| Formula | Symmetry | Case | Method | Remark | Result |
|---|---|---|---|---|---|
| diamond cubic Si | Fd-3m, no. 227 | Rh$_\text{Si}$, neutral charge state with 1 unpaired electron | r²SCAN | rough, as its electronic state depends on the k-points | Rh off-site displacement Δr 0.11 Å |
| ferroelectric orthorhombic HfO$_{2}$ | - | O$_\text{i}$-O$_\text{i}$ associate, charge +2, at a 3-fold site of O, C1 symmetry, atom: the O with the shortest nearest-neighbour distance of the defect's 3, with 1 O and 4 Hf as neighbours | r²SCAN | - | Einstein wavenumber ν̃_E in the stiffest direction with the remaining atoms held fixed 760 cm^-1; Einstein wavenumber along the intermediate principal axis (all other atoms fixed) 487 cm^-1; lowest principal Einstein frequency of the atom with the rest of the lattice held fixed 296 cm^-1 |
| Al(Me-amd)(CH3)2 adsorbed on Ru(10-11) | - | Me-amd: N,N'-dimethylacetamidinate | detailed balance with unit sticking on optB88-vdW//rev-vdW-DF2 | the same calculation in rev-vdW-DF2 missed its lab check on binding energies; some starts fell apart, so it may be short-lived | log10(k$_{des}$/s⁻¹) at 200 °C -9.0; log10(k$_{des}$/s⁻¹) at 400 °C 0.3 |
| α-As$_{2}$Se$_{3}$ | - | Co$_\text{i}$ | r2SCAN+rVV10 with HSE06 band edges | a lower state may be missing; less sure for a partly filled d or f shell | (+2/+1) level relative to the valence band maximum 0.39 eV; (+2/+1) level's depth below the conduction band minimum 1.61 eV |
| Ga on Al's site near the interface of amorphous Al2O3 on amorphous InGaZn4O7 | - | 1.0 Å into the amorphous Al2O3 from interface 2, at a site bonded to 5 O, Fermi level at the VBM of amorphous InGaZn4O7, against α-Ga and fcc Al | r²SCAN | one site in one model; not checked against measurements | formation energy, charge state 0 2.97 eV |
| α-cristobalite SiO$_{2}$(101) with a single-silanol density of 4.9 nm⁻² | - | reaction Y-O-H* + SiH(NMe2)3 → Y-O-SiH(NMe2)2* + HNMe2 (next cycle's ligand exchange; following O-H* + YCp3 → O-Y(C5H5)2* + CpH and then O-Y(C5H5)2* + H2O → O-Y(C5H5)(OH)* + CpH and then O-Y(C5H5)(OH)* + H2O → O-Y(OH)2* + CpH; the grafted Y is bonded to three O and one OH of the surface), 1.63 nm² supercell | r2SCAN+rVV10 | this method missed its lab check on barriers; a barrierless path may exist; a higher saddle may lie on the way; a surface group had already gained or lost an atom, unlike in the equation; the reference surface relaxed to a lower form; the starting fragment isn't quite the equation's | barrier height ΔE‡ referenced to the adsorbed reactant state 1.13 eV; relative energy of the TS (separated reactants = 0) -0.08 eV; reverse barrier from the adsorbed products 1.12 eV; overall E$_{a}$ (max. rise from any state to a later state, incl. desorption) 1.13 eV |
| reaction Co(tmeda)Cl2* → Co(CH3N(CH2)CH2CH2N(CH3)CH3)Cl2* + H* on Si-terminated CoSi2(111) precovered with 8.1 Cl per nm² | - | 1.49 nm² cell, tmeda: tetramethylethylenediamine | rev-vdW-DF2 | this method missed its lab check on clean surfaces' barriers; the barrier may be far too high, as the path may not begin at the reactant's lowest pose; the surface itself rearranges; the clean surface was searched harder than the layer; it binds differently on the clean surface | transition-state destabilization relative to the clean surface, both energies referenced to the gas (positive = less stable) 2.45 eV |
| Si–Si bond cleavage in the silicon cluster model SiH$_{3}$-SiH$_{3}$ by HF$_{2}$⁻ in aqueous solution | - | 2 extra explicit H2O, [etchant] = 1 M, associative pathway | B3LYP-D4/C-PCM | this method missed its lab check | rise in G at 25 °C evaluated between the same two points as the ωB97M-V barrier 116.9 kJ/mol |
| diffusion of the Si vacancy along the coincidence interface of tetragonal WSi2(110) with Ta-terminated WC-type TaN(0001) | - | matched at 4:9 surface cells, rotated by 0.2°, TaN strained by 3.1% and 2.3% | RPBE | the same calculation in r2SCAN missed its lab check; an idealized interface | migration barrier in the easiest direction minus the bulk's, plus the segregation energy -0.48 eV |
| exchange reaction RhF$_{6}$(g) + SiCl$_{4}$(g) → RhClF$_{5}$(g) + SiCl$_{3}$F(g) | - | - | ωB97X-D3(BJ) | - | transition-state entropy at 298 K and 1 bar (relative to the separated reactants, quartet path, step 1 of 2) -147.5 J/(mol K); zero-point contribution to the transition-state enthalpy (relative to the separated reactants, quartet path, step 1 of 2) 1.2 kJ/mol |
| an antiparallel bilayer of MgBr2 on GaSe with its upper layer shifted 5/12 of the cell's long diagonal from AbbA AcB stacking | - | sites lettered from the bottom, anions in capitals, strained to a common lattice, AbbA BaC is at 1/3 | r2SCAN+rVV10 | not checked against measurements | stacking energy relative to AbbA BaC 6.44 meV per unit cell; interlayer distance between facing atomic planes 3.395 Å; dipole potential step (upper vacuum relative to lower vacuum) 91.1 mV |
| hydroxylated bixbyite In2O3(111), with 3.4 bridging OH per nm² | - | reaction O-H* + O-In(acac)2* → (O)2In(acac)* + Hacac (later ligand exchange; following O-H* + In(acac)3 → O-In(acac)2* + Hacac; the grafted In is bonded to one O and one OH of the surface), 1.78 nm² cell | rev-vdW-DF2//r2SCAN+rVV10 | not checked against measurements; may be largely strain | reaction energy with products at infinite separation 2.17 eV; reaction energy to the adsorbed products, before desorption 1.41 eV; desorption energy E$_{des}$ (gaseous product) 0.77 eV |